DFT results

- tetragonal CoRuHfP$_2$ [I-4m2]: PBEsol+DMFT largest lasting magnetic moment of any d shell in the paramagnetic regime 0.144 μ_B, largest instantaneous d-electron local moment 1.411 μ_B, quasiparticle mass renormalization 1.181
- Co2N [Pnnm]: PBEsol+DMFT largest lasting magnetic moment of any d shell in the paramagnetic regime 0.296 μ_B, largest instantaneous d-electron local moment 1.548 μ_B, quasiparticle mass renormalization 1.638
- cubic NiScLiSi [F-43m]: PBEsol+DMFT largest lasting magnetic moment of any d shell in the paramagnetic regime 0.006 μ_B, largest instantaneous d-electron local moment 0.997 μ_B
- rhombohedral CsNbBr$_6$ (cesium hexabromoniobate(V)) [R-3m], lattice fixed to that of CsNbCl$_6$: PBEsol+DMFT largest lasting magnetic moment of any d shell in the paramagnetic regime 0.012 μ_B, largest instantaneous d-electron local moment 1.583 μ_B
- trigonal PdNiMnS$_6$ [P312]: PBEsol+DMFT (remark: not the ground state) largest lasting magnetic moment of any d shell in the paramagnetic regime 3.154 μ_B, largest instantaneous d-electron local moment 3.396 μ_B
- hexagonal GaNi$_2$La [P6$_3$/mmc]: PBEsol+DMFT largest lasting magnetic moment of any d shell in the paramagnetic regime 0.065 μ_B, largest instantaneous d-electron local moment 0.995 μ_B, quasiparticle mass renormalization 1.212
- RuB [P-6m2], +2.4% biaxial strain in the (11-20) plane: PBEsol+DMFT largest lasting magnetic moment of any d shell in the paramagnetic regime 0.058 μ_B, largest instantaneous d-electron local moment 1.514 μ_B, quasiparticle mass renormalization 1.140
- monoclinic RhTeS$_2$ [C2/m]: PBEsol+DMFT largest lasting magnetic moment of any d shell in the paramagnetic regime 0.045 μ_B, largest instantaneous d-electron local moment 1.171 μ_B, quasiparticle mass renormalization 1.010
- orthorhombic AlVB [Cmcm]: PBEsol+DMFT largest lasting magnetic moment of any d shell in the paramagnetic regime 0.236 μ_B, largest instantaneous d-electron local moment 1.817 μ_B, quasiparticle mass renormalization 1.242
- HfFe5 [F-43m], at 5 GPa: PBEsol+DMFT largest lasting magnetic moment of any d shell in the paramagnetic regime 2.436 μ_B, largest instantaneous d-electron local moment 2.715 μ_B
- tetragonal TiTa$_2$ [I4/mmm]: PBEsol+DMFT largest lasting magnetic moment of any d shell in the paramagnetic regime 0.252 μ_B, largest instantaneous d-electron local moment 1.630 μ_B, quasiparticle mass renormalization 1.091
- monoclinic Co$_2$Ca$_2$CSi [C2/m]: PBEsol+DMFT largest lasting magnetic moment of any d shell in the paramagnetic regime 0.056 μ_B, largest instantaneous d-electron local moment 1.365 μ_B, quasiparticle mass renormalization 1.204
- cubic Fe$_4$PdCr [F-43m]: PBEsol+DMFT largest lasting magnetic moment of any d shell in the paramagnetic regime 4.074 μ_B, largest instantaneous d-electron local moment 4.213 μ_B
- orthorhombic Al$_2$PtNb [Cmmm]: PBEsol+DMFT largest lasting magnetic moment of any d shell in the paramagnetic regime 0.124 μ_B, largest instantaneous d-electron local moment 1.711 μ_B, quasiparticle mass renormalization 1.083
- cubic VZr$_3$O [Pm-3m]: PBEsol+DMFT largest lasting magnetic moment of any d shell in the paramagnetic regime 1.208 μ_B, largest instantaneous d-electron local moment 2.320 μ_B, quasiparticle mass renormalization 1.733
- tetragonal Co$_2$YSi$_2$ [I4/mmm]: PBEsol+DMFT largest lasting magnetic moment of any d shell in the paramagnetic regime 0.144 μ_B, largest instantaneous d-electron local moment 1.374 μ_B, quasiparticle mass renormalization 1.250
- TiVTaS6 [P3m1], on the lattice of TiSnTaS6: PBEsol+DMFT largest lasting magnetic moment of any d shell in the paramagnetic regime 1.204 μ_B, largest instantaneous d-electron local moment 2.042 μ_B, quasiparticle mass renormalization 2.008
- tetragonal Zr$_2$TiSi$_2$ [P4/mbm]: PBEsol+DMFT largest lasting magnetic moment of any d shell in the paramagnetic regime 0.412 μ_B, largest instantaneous d-electron local moment 1.656 μ_B, quasiparticle mass renormalization 1.194
- orthorhombic RuMnYGe$_2$ [F222]: PBEsol+DMFT largest lasting magnetic moment of any d shell in the paramagnetic regime 2.898 μ_B, largest instantaneous d-electron local moment 3.200 μ_B
- rhombohedral NiCdC$_2$O$_6$ [R-3], under biaxial strain of +1% in the (0001) plane: PBEsol+DMFT largest lasting magnetic moment of any d shell in the paramagnetic regime 1.882 μ_B, largest instantaneous d-electron local moment 1.913 μ_B
- cubic AlWNb$_2$ [Fm-3m]: PBEsol+DMFT largest lasting magnetic moment of any d shell in the paramagnetic regime 0.174 μ_B, largest instantaneous d-electron local moment 1.749 μ_B, quasiparticle mass renormalization 1.116
- cubic GaRh$_2$Mn [Fm-3m], ε_[001] = -1.5%, uniaxial: PBEsol+DMFT largest lasting magnetic moment of any d shell in the paramagnetic regime 3.879 μ_B, largest instantaneous d-electron local moment 3.999 μ_B
- tetragonal ZnCr$_2$ [I4/mmm]: PBEsol+DMFT (remark: not the ground state) largest lasting magnetic moment of any d shell in the paramagnetic regime 0.280 μ_B, largest instantaneous d-electron local moment 1.989 μ_B, quasiparticle mass renormalization 1.362
- monoclinic Ga$_2$Cu$_4$Pt$_5$Ni [C2/m]: PBEsol+DMFT largest lasting magnetic moment of any d shell in the paramagnetic regime 0.180 μ_B, largest instantaneous d-electron local moment 0.997 μ_B, quasiparticle mass renormalization 1.178
- NbIr3 [Pm-3m]: PBEsol+DMFT largest lasting magnetic moment of any d shell in the paramagnetic regime 0.000 μ_B, largest instantaneous d-electron local moment 1.690 μ_B, quasiparticle mass renormalization 1.011
- orthorhombic MoW$_2$TaN$_4$ [Pmm2]: PBEsol+DMFT largest lasting magnetic moment of any d shell in the paramagnetic regime 0.105 μ_B, largest instantaneous d-electron local moment 1.695 μ_B, quasiparticle mass renormalization 1.048
- tetragonal NiCr [P4/mmm]: PBEsol+DMFT largest lasting magnetic moment of any d shell in the paramagnetic regime 0.436 μ_B, largest instantaneous d-electron local moment 2.063 μ_B, quasiparticle mass renormalization 1.504
- wolframite-type NiMoO4 [P2/c], +2.4% uniaxial strain along [100], other dimensions held: PBEsol+DMFT (remark: not the ground state) largest lasting magnetic moment of any d shell in the paramagnetic regime 1.848 μ_B, largest instantaneous d-electron local moment 1.895 μ_B
- cubic Cu$_4$PtNb [F-43m], under biaxial strain of -1.6% in the (110) plane: PBEsol+DMFT largest lasting magnetic moment of any d shell in the paramagnetic regime 0.137 μ_B, largest instantaneous d-electron local moment 1.774 μ_B, quasiparticle mass renormalization 1.055
- monoclinic Ti$_2$HfScO$_4$ [P2/m], lattice fixed to that of ScHfTi$_2$N$_4$: PBEsol+DMFT largest lasting magnetic moment of any d shell in the paramagnetic regime 0.449 μ_B, largest instantaneous d-electron local moment 1.607 μ_B, quasiparticle mass renormalization 1.418
- ZrHf2Ru [P4mm]: PBEsol+DMFT largest lasting magnetic moment of any d shell in the paramagnetic regime 0.067 μ_B, largest instantaneous d-electron local moment 1.471 μ_B, quasiparticle mass renormalization 1.025
- orthorhombic MnMoNbTa [Imm2]: PBEsol+DMFT largest lasting magnetic moment of any d shell in the paramagnetic regime 0.341 μ_B, largest instantaneous d-electron local moment 2.012 μ_B, quasiparticle mass renormalization 1.271